Simulation summary

B4 ZnO, defect pair of a Ga-on-Zn substitution and a Zn vacancy, charge 0, spin 1/2, about C1 symmetry, nucleus: Zn with 4 O at 1.97 to 1.98 Å, 3.55 Å from the atom with the most spin / hybrid DFT (HSE06) / quadrupole coupling eQVzz/h of ⁶⁷Zn: -1.15 MHz / field-gradient asymmetry η: 0.55 / net spin on the atom (in its Voronoi cell): -0.001 electrons / net p spin on the atom (in its PAW sphere): -0.001 electrons / net d spin on the atom (in its PAW sphere): 0.001 electrons
In-Ga-O in the amorphous phase (In:Ga at. ratio 1:1), Ga atom (with a share of the trapped electrons; neighbours O at 1.86, 1.88, 1.98 and 2.05 Å; nearest metal In at 2.70 Å; 3.07 Å from the defect) at an O vacancy holding one H (charge -1; as H on metal; the missing O was bonded to 4 In; nearest metals In at 2.1 Å, In at 2.3 Å, In at 2.3 Å, In at 2.6 Å and Ga at 3.1 Å) / DFT (r2SCAN) (remark: such values missed their lab check; a learned potential made the glass; it may ionize in a larger cell; metals trap two of the electrons, and in HSE06 such forms are almost never as stable as charge +1; the sign means little, as η is near 1) / quadrupole coupling C_Q of ⁷¹Ga: -17.5 MHz / field-gradient asymmetry η: 0.93
monoclinic HfO2 in P2_1/c, interstitial C, charge +2, C1 symmetry, local vibrational mode: the 2nd highest of 3, an asymmetric O-C-O stretch / DFT (r2SCAN) (remark: its lab check passed, but had no case like this) / harmonic wavenumber: 1156 cm-1 / harmonic wavenumber (¹³C in place of ¹²C at the defect's C): 1125 cm-1 / harmonic wavenumber (¹⁸O in place of ¹⁶O at an O 1.33 Å from the defect's C): 1141 cm-1
interstitial O in a stack of amorphous HfO2 and amorphous SiO2 between TiN(001) electrodes with 1.7 more O per nm², 2.0 Å from the electrode's outer plane at interface 2 (with the amorphous SiO2), 8.6×10¹³ per cm² / DFT (r2SCAN) (remark: one site in one model; not checked against measurements) / formation energy at the electrode's Fermi level (against O2 molecules): -2.55 eV